formula & space group & functional & remark & net magnetic moment [μB/atom] \\
\hline
orthorhombic Mo2C8O2NCl4 & Amm2, orthorhombic & r²SCAN+rVV10 & the magnetic order is undecided & 0.0 \\
tetragonal CuGeSiBAs4 & I-4, tetragonal & DFT (r2SCAN) & - & 0.0 \\
orthorhombic TiGeO4 & P2_12_12, orthorhombic & r²SCAN+rVV10 & - & 0.0 \\
CdAl2S4 & Cmcm & DFT (r2SCAN) & - & 0.0 \\
triclinic PbYBiZrO6 & P-1, triclinic & r²SCAN+rVV10 & - & 0.0 \\
tetragonal GdYO2Te & I4mm, tetragonal & DFT (r2SCAN) & - & 0.0 \\
triclinic Cu2Pd3O8 & P-1, triclinic & r²SCAN+U & - & 0.0 \\
cubic FeCo3Ga4 & Im-3m, cubic & DFT-PBEsol & - & 0.0 \\
NiCuAl2 & Fm-3m & DFT (r2SCAN) & - & 0.0 \\
MgHf4TiCo5Sb5Te & P3m1 & DFT (r2SCAN) & - & 0.0 \\
Ta2WMo3N2 & P4mm & DFT (r2SCAN) & - & 0.0 \\
tetragonal AuGaSi2Sb4 & I-4, tetragonal & DFT (r2SCAN) & - & 0.0 \\
CuInS2 & Cmmm & DFT (r2SCAN) & - & 0.0 \\
orthorhombic Mo4N3 & Imm2, orthorhombic & DFT (r2SCAN) & - & 0.0 \\
calcite-type InBO3 & R-3c & DFT (r2SCAN) & - & 0.0 \\
rhombohedral Hf2CO & R-3m, rhombohedral & DFT (r2SCAN) & - & 0.0 \\